DFT results

* tetragonal Al2GaMg (001) [P4/mmm], slab: large: RPBE adsorption energy of Cl by RPBE -1.31 eV, adsorption energy of OH by RPBE -0.82 eV, adsorption energy of Cl less that of OH by RPBE -0.49 eV
* cubic GaNi2Mg (110) [Fm-3m]: RPBE adsorption energy of Cl by RPBE -1.31 eV
* rhombohedral Zn2Be3Co (0001) [R-3m]: RPBE adsorption energy of Cl by RPBE -1.64 eV, adsorption energy of OH by RPBE -1.67 eV, adsorption energy of Cl less that of OH by RPBE 0.03 eV
* trigonal Zn36Ir36B (0001) [P3m1], slab: large: RPBE adsorption energy of Cl by RPBE -1.21 eV, adsorption energy of OH by RPBE -1.31 eV, adsorption energy of Cl less that of OH by RPBE 0.10 eV
* rhombohedral Zn4Be7Cu (10-14) [R-3m]: RPBE adsorption energy of Cl by RPBE -1.85 eV, adsorption energy of OH by RPBE -1.89 eV, adsorption energy of Cl less that of OH by RPBE 0.04 eV
* tetragonal Al2VGe (112) [I4/mmm], slab: large: RPBE adsorption energy of Cl by RPBE -0.94 eV, adsorption energy of OH by RPBE -0.88 eV, adsorption energy of Cl less that of OH by RPBE -0.06 eV
* Co18Ge17B [Cm], (010) surface, slab: large: RPBE adsorption energy of Cl by RPBE -1.23 eV, adsorption energy of OH by RPBE -1.43 eV, adsorption energy of Cl less that of OH by RPBE 0.20 eV
* Ba3Pd2 [P63/mmc], (0001) surface: RPBE (remark: relaxed again to a volume 9% larger than its try's) adsorption energy of Cl by RPBE -2.53 eV